A Ga atom (with a share of the trapped electrons; neighbours O at 1.87, 1.89 and 1.96 Å; nearest metal In at 2.63 Å; 1.69 Å from the defect) at an O vacancy (charge 0; the missing O was bonded to 2 In and 1 Ga; nearest metals Ga at 1.7 Å, In at 1.9 Å, In at 2.7 Å, In at 3.5 Å and In at 3.6 Å) in amorphous-phase InGaZnO4 was studied in r²SCAN (remark: not checked against measurements; a learned potential made the glass; with the core hole its sign may differ), where its Ga 1s binding energy shift in the initial-state approximation, relative to the Ga mean in the pristine film equals -0.03 eV and its Ga 1s BE shift (initial state only, same atom, defective minus pristine) equals 0.15 eV.
An H atom (of a hydroxyl; nearest O at 0.969 and 2.33 Å; its O has Ga at 1.85 Å (which has 4 O), In at 2.22 Å (6 O)) at interstitial H (charge +1; as a hydroxyl; nearest metals Ga at 2.5 Å, In at 2.7 Å, Ga at 2.8 Å, In at 3.1 Å and Ga at 3.2 Å) in amorphous In-Ga-Zn-O (In:Ga:Zn = 1:4:1) was studied in r²SCAN (remark: such values missed their lab check, which had only other elements; a learned potential made the glass), where its nuclear quadrupole coupling constant C_Q of ²H equals 0.286 MHz and its electric field gradient asymmetry parameter equals 0.08.
Within HSE06+rVV10 on r²SCAN+rVV10 geometries, single Ni atom on free-standing monolayer 1H-WS2 with a single W vacancy (remark: not checked against measurements; leaving the opening costs more) is found to have a permeation barrier across the sheet, referenced to the landing site of 0.06 eV.
the reaction Al(CH3)2(Cp)* → Al(CH3)2* + (Cp)* on Al/Ni-terminated NiAl(110) was studied in optB88-vdW//rev-vdW-DF2 (remark: this method puts whole depositions too far uphill), where its ΔE of reaction with adsorbates at infinite separation equals -0.19 eV.
The band of the bend of OH bonded to Hf and three Mg (the higher in wavenumber of 2 such; one mode per cell) at the reacting site after the step O-H* + HfCl4 → O-HfCl3* + HCl on hydroxylated MgO(111), with 13.1 bridging OH per nm² (0.9 nm² cell) was studied in r²SCAN+rVV10 (remark: such values missed their lab check in r2SCAN+rVV10; the product may have lower forms), where its wave number (harmonic) equals 901 1/cm and its harmonic frequency with H replaced by D equals 649 1/cm.
Within r²SCAN, an In atom (bonded to 6 O at 2.13 to 2.24 Å) in amorphous In-Ga oxide (In:Ga = 1:1) (defect-free, quenched sample 1) (remark: such values missed their lab check, which had only other elements; a learned potential made the glass) is found to have a ¹¹⁵In C_Q of -63 MHz and an electric field gradient asymmetry parameter of 0.84.
The reaction Cl* + aniline → NHPh* + HCl on Cl/Si(100)-(2×1) at one Cl per dimer atom (1.18 nm² cell, gas at 10 Pa) was studied in transition-state theory on optB88-vdW//r²SCAN+rVV10 (remark: not checked against measurements), where its Arrhenius-form activation energy for release of the gaseous product from the surface at 250 °C equals 0.17 eV and its log10 of the desorption rate constant of the gaseous product in s⁻¹ at 250 °C equals 11.9.
Zn(C2H5)(acac) adsorbed on Mo(110) (acac: acetylacetonate) was studied in detailed balance with unit sticking on optB88-vdW//rev-vdW-DF2 (remark: the same calculation in rev-vdW-DF2 missed its lab check on binding energies; some starts fell apart, so it may be short-lived), where its log₁₀ of the desorption rate coefficient in s⁻¹ at 200 °C equals -17.1, its log₁₀ of the desorption rate coefficient in s⁻¹ at 300 °C equals -10.7 and its log₁₀ of the desorption rate coefficient in s⁻¹ at 400 °C equals -6.2.
Within transition-state theory on rev-vdW-DF2//r²SCAN+rVV10, the reaction O-H* + Hf(OtBu)4 → O-Hf(OtBu)3* + tBuOH (Hf(OtBu)4 = tetrakis(tert-butoxo)hafnium) on non-crystalline HfO2 with 6.7 surface OH groups per square nanometer (2.39 nm² cell, gas at 10 Pa) (remark: this method missed its lab check on sticking probabilities; includes a surface proton's move; one patch of a glass that a learned potential made) is found to have a log10 of the net turnover frequency in s⁻¹ at 150 °C, neglecting competing reactions of 4.1, a log10 of the net turnover frequency in s⁻¹ at 250 °C, neglecting competing reactions of 4.0, a log10 of the net turnover frequency in s⁻¹ at 350 °C, neglecting competing reactions of 3.7 and a log10 of the net turnover frequency in s⁻¹ at 450 °C, neglecting competing reactions of 2.4.
Within PBE0-D3(BJ) on r²SCAN+rVV10 geometries, one H2 molecule in amorphous organosilicate dielectric (SiCOH) averaging 0.67 methyl groups per silicon atom (simulated as Si27C18O45H54) (remark: not checked against measurements; the glass is a bond-switching model) is found to have a solution energy E_sol at the lowest-energy site (gas-phase reference, negative = bound, median over 5 simulation cells) of -0.13 eV.
Within HSE, an adatom of K on free-standing monolayer 2H-MoTe2 (remark: a charge is only barely stable) is found to have a stable charge state at midgap Fermi level of 1 e, a highest accessible stable charge state q of 1 e and a minimum stable charge state of -1 e.
Within r²SCAN+rVV10, polar orthorhombic Hf0.5Zr0.5O2 with Ce substituting for 6.25% of the cations ((111) film at 0% biaxial strain, one quasi-random Hf15Zr15Ce2O64 cell, uniform polarization reversal with the polar and spacer layers swapping roles) (remark: not checked against measurements) is found to have a ΔEsw (switching barrier) of 50.7 meV per formula unit, a reaction energy of polarization switching, E_final − E_initial, without dopant rearrangement of -0.3 meV per formula unit, a c-axis spontaneous polarization, half the polarization change on switching of 51.2 μC cm⁻² and a spontaneous polarization along the film normal of 29.9 μC cm⁻².
Within GGA-PBEsol, pseudomorphic Re on Nb(100) (remark: the same calculation in r2SCAN+rVV10 missed its lab check on wetting) is found to have a film growth energy per atom for ML 1 with unstrained bulk metal as the reference (negative sign = wetting) of 0.49 eV, a ΔEf (ML 2) per atom vs. unstrained bulk metal of 0.33 eV, a ΔEf (ML 3) per atom vs. unstrained bulk metal of 0.19 eV, an areal energy cost of depositing the first monolayer from the bulk metal (negative if favorable) of 0.73 J/m^2, an Eb(1 ML) = (E_slab + N E_atom − EML/slab)/N of 8.30 eV and an energy per film atom to move the first monolayer from on top of the substrate to just below its top layer of -0.80 eV.
a supported In_3 cluster on hydroxylated α-Al2O3(0001) at a bridging-OH density of 15.3 nm⁻² (unreacted with the surface) was studied in GGA-PBEsol (remark: the same calculation in r2SCAN+rVV10 missed its lab check), where its energy of the heaped or upright form less the flat-lying form equals -0.02 eV.
F on O's site in amorphous In-Ga oxide (In:Ga = 2:1) (at an O site originally bonded to Ga at 1.83 Å, In at 2.03 Å, In at 2.11 Å, Fermi level at the conduction band minimum, against ½F2 and ½O2) was studied in DD-PBE0 (remark: a learned potential made the glass; not checked against measurements; one site in one model; the ion has left its site, so it's more like an interstitial near a neutral vacancy), where its energy required to form the defect in charge state -1 equals 0.65 eV.
The band of the antisymmetric C-H stretch of CH3 bonded to Si (6 modes per cell) at the reacting site after the step N-H* + SiMe3Cl → N-SiMe3* + HCl on β-Si3N4(0001) with 6.0 NH2/nm² and 6.0 NH/nm² (1.5 nm² cell) was studied in rev-vdW-DF2 (remark: not checked against measurements; the product may have lower forms), where its surface-normal component of the infrared intensity per cell equals 35 km/mol.
Within RPBE//rev-vdW-DF2, the reaction AlHCl2* → AlHCl* + Cl* on Al/Sc-terminated Al3Sc(111) (remark: this method puts whole depositions too far uphill) is found to have a ΔE of reaction with adsorbates at infinite separation of -0.22 eV.
An O atom (of a hydroxyl; neighbours Ga at 2.15 Å (which has 5 O), In at 2.16 Å (5 O); H at 0.967 Å; 0.97 Å from the defect) at interstitial H (charge +1; as a hydroxyl; nearest metals Ga at 2.6 Å, In at 2.6 Å, In at 2.6 Å, In at 3.0 Å and Zn at 3.2 Å) in amorphous In-Ga-Zn oxide (In:Ga:Zn = 3:1:1) was studied in HSE06 ΔSCF on r²SCAN geometries (remark: a learned potential made the glass; without the cell's charged background, about 0.2 eV higher per unit of positive charge), where its O 1s core-level shift (CLS) from the mean O binding energy in the pristine film equals 1.99 eV.
Within rev-vdW-DF2, solid Mo(C9H14Si)2 (C9H14Si has SMILES C[Si](C)(C)c1ccccc1) (molecular crystal, space group P212121, 4 formula units per primitive cell, hypothetical packing copied from the Cr analogue) is found to have an average length of the Mo–C bonds of 2.288 Å, a closest intermolecular C···H contact of 2.56 Å, a closest intermolecular C···C contact of 3.40 Å and a closest intermolecular H···H contact of 2.30 Å.
Within PBE0-D3(BJ), gaseous TiCp2(OiPr)2 is found to have an electric dipole moment of 0.56 D, a HOMO energy level of -6.11 eV, a calculated E_LUMO − E_HOMO of 5.25 eV, a zero-point energy (ZPE) of 962.5 kJ mol⁻¹, a S°(298 K) of 603 J/(mol K) and a strongest IR band position (harmonic) of 822 1/cm.
A Zn atom (bonded to 4 O; 3.84 Å from the defect) at an O vacancy (charge +2; the missing O was bonded to 1 In and 3 Zn; nearest metals In at 2.0 Å, Zn at 2.4 Å, Zn at 2.4 Å, Zn at 2.5 Å and Zn at 3.1 Å) in amorphous In-Ga-Zn-O (In:Ga:Zn = 1:1:4) was studied in HSE06 on r²SCAN geometries (remark: such values missed their lab check; a learned potential made the glass), where its ⁶⁷Zn C_Q equals 16.7 MHz.
Within r²SCAN-D4/SMD//B3LYP-D4, H2O + GeH(GeH3)2(SiH3) → H2 + Ge(OH)(GeH3)2(SiH3) (in water) (undissociated molecules at 1 mol/L in pure water, no explicit solvent) (remark: checked against only a few measurements) is found to have a Gibbs free energy of reaction at 25 °C of 6.2 kJ mol⁻¹.
a Si dangling bond bonded to two O atoms and one Si atom near the interface between SiO2 and Si(110) (1.4 Å into the amorphous SiO2 from interface 1, total charge 0, reaction: Si-H + HF → Si-F + H2) was studied in r²SCAN + transition-state theory with a kT/h prefactor (remark: one path at one site in one model; not checked against measurements), where its lg(kf/s⁻¹), ZPE-corrected, at 125 °C equals -3.7 and its lg(kf/s⁻¹), ZPE-corrected, at 400 °C equals 3.3.
Within r²SCAN-D4//ωB97X-D3(BJ), the gas-phase dissociation RuCp(allyl) → RuCp + allyl (remark: not checked against measurements) is found to have a 0 K bond dissociation energy of 3.86 eV.
the reaction Hf(N(CH3)2)(NH2)* → Hf(N(CH3)2)(NH)* + H* on Hf/N-terminated HfN(100) was studied in RPBE//rev-vdW-DF2 (remark: the program warned about an electronic state; the barrier may be too low, as DFT didn't follow the whole path), where its transition-state energy relative to the adsorbed reactant equals 0.86 eV.
gaseous InMe2Ph (name: dimethyl(phenyl)indium) was studied in ωB97M-V//ωB97X-D3(BJ), where its C(2p) character of the hole left by vertical ionisation equals 72 %, its In(5p) character of the hole left by vertical ionisation equals 11 %, its C(2s) character of the hole left by vertical ionisation equals 7 %, its H(1s) character of the hole left by vertical ionisation equals 6 % and its root-mean-square (RMS) radius of the orbital from which the electron is removed in vertical ionization equals 2.2 Å.
The reaction O-MoOCl3* + H2O → O-MoOCl2(OH)* + HCl (co-reactant's ligand exchange; following O-H* + MoOCl4 → O-MoOCl3* + HCl; the grafted Mo is bonded to one O of the surface) on α-cristobalite SiO2(101) with 4.9 single Si-OH groups per nm² (1.63 nm² cell) was studied in r²SCAN+rVV10 (remark: this method missed its lab check on barriers), where its Ea (relative to the adsorbed state) equals 0.64 eV, its transition-state energy relative to the separated reactants equals -0.32 eV, its energy barrier of the reverse surface reaction, from adsorbed products equals 0.01 eV and its overall energy barrier including desorption (largest rise from any state to a later one) equals 1.22 eV.
Within rev-vdW-DF2, the reaction Ir(MeCp)(cod)* → Ir(cyclo[C(CH2)CHCHCHCH])(cod)* + H* on Ir(211) (cod: 1,5-cyclooctadiene) is found to have a carbon-hydrogen distance in the activated complex (bond being broken) of 1.44 Å, a ν‡ (magnitude of the imaginary frequency, fixed slab) of 760 1/cm, a net Bader charge of the adsorbate at the transition state of -0.19 e and a ΔZPE‡ (forward) of -0.14 eV.
Within rev-vdW-DF2, clean C54-TiSi2(001) with adsorbed CH2F2 (coverage 0.64 per nm², intact) (remark: the thin slab distorts; the surface is metastable, as it has a lower form) is found to have a shortest F_ads–Ti_surf bond distance of 2.25 Å.
Within B2GP-PLYP-D3(BJ)//ωB97X-D3(BJ), the Mn(CO)5 + Cl⁺ + 2e⁻ channel in the electron ionization of gas-phase MnCl(CO)5 (remark: not checked against measurements; the double hybrid and the other functionals disagree) is found to have a thermochemical threshold at 0 K of 15.37 eV.
ZnO (P63mc, No. 186) (wurtzite structure, in shear on (11-20) along [0001], other stresses relaxed) was studied in RPBE, where its shear stress (true) at 21% applied shear strain equals 7.71 GPa and its shear stress (true) at 24.5% applied shear strain equals 8.89 GPa.
Within r²SCAN with semicore states, an O atom (bonded to 1 In, 1 Ga and 1 Zn at 1.83 to 2.16 Å) in amorphous In-Ga-Zn-O (In:Ga:Zn = 1:3:2) (defect-free, quenched sample 2) (remark: such values missed their lab check; a learned potential made the glass) is found to have a NQCC C_Q for ¹⁷O of 4.67 MHz.